With ωB97M-V/C-PCM//B3LYP-D4, we obtain for H3PO4-assisted hydrolysis of the Si–N bond in the silicon nitride cluster model Si(NHSiH3)(NH2)2-NH2 in aqueous solution (3 further explicit waters, etchant at 1 mol/L, an alternative to the lowest path found, associative path) (remark: this method missed its lab check; ωB97M-V's Si-N barriers are far below those from measured etch rates) a Gibbs energy barrier at 25 °C (largest rise from the reactants or any minimum reached first) of 41.3 kJ/mol.
Calculations on the aqueous reaction of HF2⁻ and NH4⁺ with Si(NH2)3-N(SiH3)2 (a model cluster for Si3N4) that breaks the Si–N bond (3 further explicit waters, etchant at 1 mol/L, its parts already together, an alternative to the lowest path found, associative path) with r2SCAN-D4/SMD//B3LYP-D4 (remark: this method missed its lab check; ωB97M-V's Si-N barriers are far below those from measured etch rates) yield a Gibbs energy barrier at 25 °C (largest rise from the reactants or any minimum reached first) of 106.2 kJ/mol.
Calculations on the aqueous cleavage of the Ge-Si bond of GeH2(SiH3)-SiH3 (a cluster model of SiGe) by two HF (3 further explicit waters, etchant at 1 mol/L, its parts already together, direct path with no adduct) with LC-ωPBE-D3(BJ)/SMD//B3LYP-D4 (remark: this method missed its lab check; ωB97M-V's barriers for Ge and SiGe are far above those from measured etch rates) yield a Gibbs energy barrier at 25 °C (largest rise from the reactants or any minimum reached first) of 188.5 kJ/mol and a log10 of the Eyring rate per bond in s⁻¹ (25 °C, 1 mol/L of preassociated etchant) of -20.2.
With PBE0-D3(BJ)/SMD//B3LYP-D4, we obtain for the oxidative attack of H2O2 on the Si–Sn bond of the SiF3–SnH3 cluster model of SiGeSn in water (3 further explicit waters, etchant at 1 mol/L, multistep oxidation) (remark: this method missed its lab check) a Gibbs energy barrier at 25 °C (largest rise from the reactants or any minimum reached first) of 68.5 kJ/mol and a log10 of the Eyring rate per bond in s⁻¹ (25 °C, 1 mol/L of etchant) of 0.8.
Calculations on the aqueous cleavage of the Si-N bond of Si(NHSiH3)2F-NHSiH3 (a cluster model of silicon nitride) by NH2OH (by its O) (3 further explicit waters, etchant at 1 mol/L, associative path) with ωB97M-V/C-PCM//B3LYP-D4 (remark: this method missed its lab check; ωB97M-V's Si-N barriers are far below those from measured etch rates) yield a Gibbs energy barrier at 25 °C (largest rise from the reactants or any minimum reached first) of 75.1 kJ/mol and a log10 of the Eyring rate per bond in s⁻¹ (25 °C, 1 mol/L of etchant) of -0.4.
With ωB97M-V/C-PCM//B3LYP-D4, we obtain for the aqueous reaction Sn(OH)3-NHSn(OH)3 + F⁻ (Sn–N cleavage, cluster model of an oxidized Sn nitride surface) (3 further explicit waters, etchant at 1 mol/L, a path on which the metal first binds the new group) (remark: this method missed its lab check; the metal has fewer neighbors than in many solids, so may react far more easily than its film; the metal may hold too few waters; ωB97M-V's barriers on metals are below measured ones; forms with a further bridge, which can be much lower, were left out) a Gibbs energy barrier at 25 °C (largest rise from the reactants or any minimum reached first) of 68.3 kJ/mol and a log10 of the Eyring rate per bond in s⁻¹ (25 °C, 1 mol/L of etchant) of 0.8.
Calculations on the breaking of the silicon-silicon bond in Si(SiH3)2F-SiH3 (a molecular model of silicon) by HF under aqueous conditions (3 further explicit waters, etchant at 1 mol/L, associative path) with r2SCAN-D4/SMD//B3LYP-D4 (remark: this method missed its lab check; the vibrations don't confirm a saddle) yield a Gibbs energy barrier at 25 °C (largest rise from the reactants or any minimum reached first) of 90.1 kJ/mol and a log10 of the Eyring rate per bond in s⁻¹ (25 °C, 1 mol/L of etchant) of -3.0.
Calculations on HCl attack on an Al(OH)2(H2O)-SbH2 cluster representing AlSb with Al–Sb bond rupture in aqueous medium (3 further explicit waters, etchant at 1 mol/L, its parts already together, an alternative to the lowest path found, direct path with no adduct) with r2SCAN-D4/SMD//B3LYP-D4 (remark: this method missed its lab check; the metal has fewer neighbors than in many solids, so may react far more easily than its film; the metal may hold too few waters; ωB97M-V's barriers on metals are below measured ones) yield a Gibbs energy barrier at 25 °C (largest rise from the reactants or any minimum reached first) of 44.7 kJ/mol.
Calculations on aqueous-phase Si–H hydrolysis of Si(OH)2F-H by H2O (3 further explicit waters, in pure water, an alternative to the lowest path found, associative path) with ωB97M-V/SMD//B3LYP-D4 (remark: this method missed its lab check) yield a Gibbs energy barrier at 25 °C (largest rise from the reactants or any minimum reached first) of 93.6 kJ/mol.
With r2SCAN-D4/SMD//B3LYP-D4, we obtain for the aqueous cleavage of the Si-O bond of Si(OSiH3)2(SiH3)-OSiH3 (a cluster model of silicon's native oxide) by OH⁻ (3 further explicit waters, etchant at 1 mol/L, associative path) (remark: this method missed its lab check) a Gibbs energy barrier at 25 °C (largest rise from the reactants or any minimum reached first) of 39.9 kJ/mol and a log10 of the Eyring rate per bond in s⁻¹ (25 °C, 1 mol/L of etchant) of 5.8.
Calculations on the aqueous oxidation of the Ge-Ge bond of Ge(GeH3)(SiH3)(OH)-GeH3 (a cluster model of SiGe) by H2O2 (3 further explicit waters, etchant at 1 mol/L, multistep oxidation) with r2SCAN-D4/SMD//B3LYP-D4 (remark: this method missed its lab check; ωB97M-V's barriers for Ge and SiGe are far above those from measured etch rates) yield a Gibbs energy barrier at 25 °C (largest rise from the reactants or any minimum reached first) of 104.0 kJ/mol and a log10 of the Eyring rate per bond in s⁻¹ (25 °C, 1 mol/L of etchant) of -5.4.
With ωB97M-V/SMD//B3LYP-D4, we obtain for the aqueous Ge(GeH3)2(OH)–H + F⁻ reaction (Ge–H scission, cluster model of germanium) (3 further explicit waters, etchant at 1 mol/L, an alternative to the lowest path found, associative path) (remark: this method missed its lab check; rough, as a constrained structure stands in for a saddle; ωB97M-V's barriers for Ge and SiGe are far above those from measured etch rates) a Gibbs energy barrier at 25 °C (largest rise from the reactants or any minimum reached first) of 151.4 kJ/mol.
Calculations on the aqueous cleavage of the Ge-Si bond of Ge(OH)2F-SiH3 (a cluster model of SiGe) by OH⁻ (3 further explicit waters, etchant at 1 mol/L, associative path) with LC-ωPBE-D3(BJ)/SMD//B3LYP-D4 (remark: this method missed its lab check; ωB97M-V's barriers for Ge and SiGe are far above those from measured etch rates) yield a Gibbs energy barrier at 25 °C (largest rise from the reactants or any minimum reached first) of 124.2 kJ/mol and a log10 of the Eyring rate per bond in s⁻¹ (25 °C, 1 mol/L of etchant) of -9.0.
Calculations on the aqueous GeCl(OH)2-OGeH3 + OH⁻ reaction (Ge–O cleavage, GeO2 cluster model) (3 further explicit waters, etchant at 1 mol/L, associative path) with LC-ωPBE-D3(BJ)/SMD//B3LYP-D4 (remark: this method missed its lab check) yield a Gibbs energy barrier at 25 °C (largest rise from the reactants or any minimum reached first) of 58.4 kJ/mol and a log10 of the Eyring rate per bond in s⁻¹ (25 °C, 1 mol/L of etchant) of 2.6.
Calculations on water-induced B–N bond scission in aqueous B(OH)2-NHSiH3 (a molecular model of SiBN) (3 further explicit waters, in pure water, associative path) with LC-ωPBE-D3(BJ)/SMD//B3LYP-D4 (remark: this method missed its lab check) yield a Gibbs energy barrier at 25 °C (largest rise from the reactants or any minimum reached first) of 76.7 kJ/mol and a log10 of the Eyring rate per bond in s⁻¹ (25 °C, in pure water) of -0.6.
With ωB97M-V/SMD//B3LYP-D4, we obtain for HF attack on a SiH(GeH3)(SiH3)-GeH3 cluster representing SiGe with Si–Ge bond rupture in aqueous medium (3 further explicit waters, etchant at 1 mol/L, an alternative to the lowest path found, associative path) (remark: this method missed its lab check; ωB97M-V's barriers for Ge and SiGe are far above those from measured etch rates) a Gibbs energy barrier at 25 °C (largest rise from the reactants or any minimum reached first) of 105.2 kJ/mol.
With ωB97M-V/SMD//B3LYP-D4, we obtain for the breaking of the silicon-silicon bond in SiH2F-SiH3 (a molecular model of silicon) by HF under aqueous conditions (3 further explicit waters, etchant at 1 mol/L, associative path) (remark: this method missed its lab check) a Gibbs energy barrier at 25 °C (largest rise from the reactants or any minimum reached first) of 83.7 kJ/mol, a log10 of the Eyring rate per bond in s⁻¹ (25 °C, 1 mol/L of etchant) of -1.9 and a log10 of the second-order Eyring rate constant per bond in L mol⁻¹ s⁻¹ (25 °C, dilute limit) of -1.9.
Calculations on aqueous hydrolysis of the silicon–nitrogen bond by H2O in silicon nitride modeled as the Si(NHSiH3)2(NH2)-NH2 cluster (3 further explicit waters, in pure water, associative path) with r2SCAN-D4/SMD//B3LYP-D4 (remark: this method missed its lab check; ωB97M-V's Si-N barriers are far below those from measured etch rates) yield a Gibbs energy barrier at 25 °C (largest rise from the reactants or any minimum reached first) of 69.7 kJ/mol and a log10 of the Eyring rate per bond in s⁻¹ (25 °C, in pure water) of 0.6.
With ωB97M-V/SMD//B3LYP-D4, we obtain for the HF-aided aqueous reaction of water with the SiO2 model cluster Si(OSiH3)2F-OSiH3 that breaks the Si–O bond (3 further explicit waters, etchant at 1 mol/L, associative path) (remark: this method missed its lab check) a Gibbs energy barrier at 25 °C (largest rise from the reactants or any minimum reached first) of 69.8 kJ/mol, a log10 of the Eyring rate per bond in s⁻¹ (25 °C, 1 mol/L of etchant) of 0.6 and a log10 of the second-order Eyring rate constant per bond in L mol⁻¹ s⁻¹ (25 °C, dilute limit) of 0.6.
Calculations on the aqueous cleavage of the Zr-O bond of Zr(OH)3-OZr(OH)3 (a cluster model of ZrO2) by water (helped by NH3) (3 further explicit waters, etchant at 1 mol/L, hydrolysis) with ωB97M-V/SMD//B3LYP-D4 (remark: this method missed its lab check; rough, as its top isn't a saddle; the metal has fewer neighbors than in many solids, so may react far more easily than its film; the metal may hold too few waters; ωB97M-V's barriers on metals are below measured ones; forms with a further bridge, which can be much lower, were left out) yield a Gibbs energy barrier at 25 °C (largest rise from the reactants or any minimum reached first) of 49.1 kJ/mol and a log10 of the Eyring rate per bond in s⁻¹ (25 °C, 1 mol/L of etchant) of 4.2.
With ωB97M-V/SMD//B3LYP-D4, we obtain for Ge cluster model GeHF2-GeH3 undergoing Ge-Ge oxidation by HO2⁻ in water (3 further explicit waters, etchant at 1 mol/L, multistep oxidation) (remark: this method missed its lab check; probably too high, as this functional overestimates saddles with a long O-O bond; ωB97M-V's barriers for Ge and SiGe are far above those from measured etch rates) a Gibbs energy barrier at 25 °C (largest rise from the reactants or any minimum reached first, even off the path) of 99.3 kJ/mol, a log10 of the Eyring rate per bond in s⁻¹ (25 °C, 1 mol/L of etchant) of -4.6 and a log10 of the second-order Eyring rate constant per bond in L mol⁻¹ s⁻¹ (25 °C, dilute limit) of 2.2.
Calculations on H3PO4-assisted hydrolysis of the Si–N bond in the silicon nitride cluster model Si(OH)2F-NHSiH3 in aqueous solution (3 further explicit waters, etchant at 1 mol/L, an alternative to the lowest path found, associative path) with ωB97M-V/SMD//B3LYP-D4 (remark: this method missed its lab check; ωB97M-V's Si-N barriers are far below those from measured etch rates) yield a Gibbs energy barrier at 25 °C (largest rise from the reactants or any minimum reached first) of 50.4 kJ/mol.
Calculations on the breaking of the Ge-H bond by aqueous HF2⁻ in germanium modeled as the cluster GeH(GeH3)(OH)-H (3 further explicit waters, etchant at 1 mol/L, an alternative to the lowest path found, associative path) with ωB97M-V/SMD//B3LYP-D4 (remark: this method missed its lab check; rough, as a constrained structure stands in for a saddle; ωB97M-V's barriers for Ge and SiGe are far above those from measured etch rates) yield a Gibbs energy barrier at 25 °C (largest rise from the reactants or any minimum reached first) of 117.8 kJ/mol.
Calculations on the wet-chemical oxidation of silicon by an aqueous HF/H2O2 mixture as modeled at the Si-Si bond of the Si(SiH3)(OH)2-SiH3 cluster (3 further explicit waters, etchant at 1 mol/L, its parts already together, multistep oxidation) with r2SCAN-D4/SMD//B3LYP-D4 (remark: this method missed its lab check) yield a Gibbs energy barrier at 25 °C (largest rise from the reactants or any minimum reached first) of 60.1 kJ/mol and a log10 of the Eyring rate per bond in s⁻¹ (25 °C, 1 mol/L of preassociated etchant) of 2.3.
With LC-ωPBE-D3(BJ)/SMD//B3LYP-D4, we obtain for the aqueous cleavage of the Si-Si bond of Si(BH3⁻)(SiH3)(OH)-SiH3 (a cluster model of silicon with boron) by OH⁻ (3 further explicit waters, etchant at 1 mol/L, an alternative to the lowest path found, direct path with no adduct) (remark: this method missed its lab check; continuum solvation is poor at so high a charge) a Gibbs energy barrier at 25 °C (largest rise from the reactants or any minimum reached first) of 87.1 kJ/mol.
With ωB97M-V/C-PCM//B3LYP-D4, we obtain for the aqueous cleavage of the Si-O bond of Si(OSiH3)2F-OSiH3 (a cluster model of SiO2) by acid hydrolysis with H3O⁺ (3 further explicit waters, etchant at 1 mol/L, associative path) (remark: this method missed its lab check; probably too high, as the hydronium must stay beside the bond) a Gibbs energy barrier at 25 °C (largest rise from the reactants or any minimum reached first) of 108.8 kJ/mol and a log10 of the Eyring rate per bond in s⁻¹ (25 °C, 1 mol/L of etchant) of -6.3.
Calculations on the oxidation of a model Si(100) site by H2O2 in water (Si-Si bond of SiH(OH)-Si, edge of a Si10 cage with H caps) (3 further explicit waters, etchant at 1 mol/L, multistep oxidation) with PBE0-D3(BJ)/SMD//B3LYP-D4 (remark: this method missed its lab check) yield a Gibbs energy barrier at 25 °C (largest rise from the reactants or any minimum reached first) of 75.8 kJ/mol and a log10 of the Eyring rate per bond in s⁻¹ (25 °C, 1 mol/L of etchant) of -0.5.
With ωB97M-V/C-PCM//B3LYP-D4, we obtain for the aqueous cleavage of the Si-Si bond of SiH2(OH)-SiH2PH2 (a cluster model of phosphorus-doped silicon) by OH⁻ (3 further explicit waters, etchant at 1 mol/L, associative path) (remark: this method missed its lab check) a Gibbs energy barrier at 25 °C (largest rise from the reactants or any minimum reached first) of 45.7 kJ/mol and a log10 of the Eyring rate per bond in s⁻¹ (25 °C, 1 mol/L of etchant) of 4.8.
With LC-ωPBE-D3(BJ)/SMD//B3LYP-D4, we obtain for the aqueous reaction of H3PO4 with Si(NHSiH3)2(NH2)–NH2 (a molecular model of silicon nitride) to cleave the Si–N linkage (3 further explicit waters, etchant at 1 mol/L, an alternative to the lowest path found, associative path) (remark: this method missed its lab check; rough, as a constrained structure stands in for a saddle; ωB97M-V's Si-N barriers are far below those from measured etch rates) a Gibbs energy barrier at 25 °C (largest rise from the reactants or any minimum reached first) of 26.4 kJ/mol.
With r2SCAN-D4/SMD//B3LYP-D4, we obtain for the cleavage of the Ge–Ge bond in the Ge cluster model Ge(GeH3)(OH)2-GeH3 by aqueous NH2O⁻ (3 further explicit waters, etchant at 1 mol/L, associative path) (remark: this method missed its lab check; ωB97M-V's barriers for Ge and SiGe are far above those from measured etch rates) a Gibbs energy barrier at 25 °C (largest rise from the reactants or any minimum reached first) of 66.3 kJ/mol and a log10 of the Eyring rate per bond in s⁻¹ (25 °C, 1 mol/L of etchant) of 1.2.
Calculations on the aqueous cleavage of the Si-Sn bond of SiF3-SnH3 (a cluster model of SiGeSn) by water (3 further explicit waters, in pure water, associative path) with r2SCAN-D4/SMD//B3LYP-D4 (remark: this method missed its lab check) yield a Gibbs energy barrier at 25 °C (largest rise from the reactants or any minimum reached first) of 39.1 kJ/mol and a log10 of the Eyring rate per bond in s⁻¹ (25 °C, in pure water) of 5.9.
Calculations on the aqueous cleavage of the Si-O bond of Si(OSi(OH)3)2F-OSi(OH)3 (a cluster model of SiO2) by OH⁻ (3 further explicit waters, etchant at 1 mol/L, associative path) with PBE0-D3(BJ)/SMD//B3LYP-D4 (remark: this method missed its lab check) yield a Gibbs energy barrier at 25 °C (largest rise from the reactants or any minimum reached first) of 62.1 kJ/mol and a log10 of the Eyring rate per bond in s⁻¹ (25 °C, 1 mol/L of etchant) of 1.9.